Computed values

- MoOF₄ adsorbed on Mo(110) with an H precoverage of 10.7 nm⁻², surface cell area 1.12 nm²: optB88-vdW//rev-vdW-DF2 (remark: the same calculation in rev-vdW-DF2 missed its lab check on clean surfaces) adsorption energy (negative if bound) -3.01 eV
- amorphous In-Ga oxide (In:Ga = 3:1), O atom (bonded to 4 In at 2.10 to 2.32 Å), defect-free, quenched sample 2: r²SCAN with semicore states (remark: such values missed their lab check; a learned potential made the glass) quadrupole coupling C_Q of ¹⁷O 3.76 MHz
- HCO(ads) on Ir(111) (1.9 CH3C5H4/nm² preadsorbed), surface cell area 1.61 nm²: r²SCAN+rVV10//rev-vdW-DF2 (remark: the same calculation in rev-vdW-DF2 missed its lab check on clean surfaces; the clean surface's cell may differ in width) change in adsorption energy from the clean surface (positive if weaker) 0.11 eV
- TiC [Fm3̄m, No. 225], vacancy-mediated Ru diffusion, on the C sublattice, in a pair with one C vacancy: HSE06 on r²SCAN geometries (remark: not checked against measurements; a hybrid on so coarse a k-mesh is unreliable in a metal; activation energies built on it missed their lab check) migration barrier (in all three dimensions) 2.62 eV, top of the highest hop in which the guest moves (above the lowest guest-vacancy pair) 2.62 eV